Computed values

compound	space group	functional	permittivity at 633 nm (ε1)	permittivity at 633 nm (ε2)
Zn₈Cr	#139	DFT-r2SCAN	-18	26